DFT-LDA run on Hg2BeTe3 in Imm2 (remark: doubtful: it includes the strain energy of another functional's geometry) finished: E_f = -0.2 eV per atom
optB88-vdW run on HfTiNbN3 in P-3m1 (remark: doubtful: it includes the strain energy of another functional's geometry) finished: E_f = -1.7 eV per atom
DFT (PBEsol) run on CaHf2W2S6 in P4/mmm finished: E_f = -1.0 eV per atom
DFT (PBEsol) run on tetragonal PbTiO3 in P4mm finished: E_f = -2.4 eV per atom; vs experiment: formation enthalpy -1198.7 kJ/mol (macedonite, 298.15 K)
DFT (PBE) run on Ta6NbNi6C8 in P6/m finished: E_f = 0.0 eV per atom
MACE-MPA-0 (machine-learned potential) run on LuPd2Si2 in I4/mmm finished: E_f = -0.9 eV per atom
MACE-MPA-0 (machine-learned potential) run on VHfTaS6 in P3m1 (remark: doubtful: it includes the strain energy of another functional's geometry) finished: E_f = -1.1 eV per atom
DFT (PBEsol) run on SrZrO2Te in P4/mmm finished: E_f = -2.2 eV per atom
MACE-MPA-0 (machine-learned potential) run on Ta2Nb2C3Si in R3m finished: E_f = -0.5 eV per atom
DFT-LDA run on Ag2GeO3 in Cmc21 (remark: doubtful: it includes the strain energy of another functional's geometry) finished: E_f = -1.0 eV per atom
DFT (PBEsol) run on Ir4Ni2Ge3 in Amm2 finished: E_f = -0.1 eV per atom
DFT (PBEsol) run on Ag3SbO4 in P-43n (remark: doubtful: it includes the strain energy of another functional's geometry) finished: E_f = -0.5 eV per atom